We ran r²SCAN on BaPd2In2Ga (P4/mmm) and found that its ρλ figure of merit along the worst transport axis is 51.5 ×10⁻¹⁶ Ω m².
When TiCu6Be6 (Immm) is calculated with r²SCAN, the ρλ figure of merit along the worst transport axis is 13.0 ×10⁻¹⁶ Ω m².
When La3P2Te (Immm) is calculated with r2SCAN+rVV10, the ρλ figure of merit along the worst transport axis is 31.3 ×10⁻¹⁶ Ω m².
When Hf4GaBi (I422) is calculated with r²SCAN, the ρλ figure of merit along the worst transport axis is 36.4 ×10⁻¹⁶ Ω m².
We ran r²SCAN on Sc4ZnC2Bi (P-6m2) and found that its ρλ figure of merit along the worst transport axis is 349 ×10⁻¹⁶ Ω m².
We ran r²SCAN on La2Pt4InGe3 (P-4m2) and found that its ρλ figure of merit along the worst transport axis is 39.5 ×10⁻¹⁶ Ω m².
We ran r²SCAN on Ca2GaGe3 (Cm) and found that its ρλ figure of merit along the worst transport axis is 26.2 ×10⁻¹⁶ Ω m².
When Mg2HfCo9 (R-3m) is calculated with r²SCAN, the ρλ figure of merit along the worst transport axis is 13.1 ×10⁻¹⁶ Ω m² and the current spin polarization is 49 %.